Ga3Au2Ag3 (No. 63) was studied in r2SCAN meta-GGA, where its electronic DOS at the Fermi energy equals 0.26 per eV per atom. Within r2SCAN+rVV10, SrPuI4 (C2/m) is found to have an electronic DOS at the Fermi energy of 0.099 per eV per atom.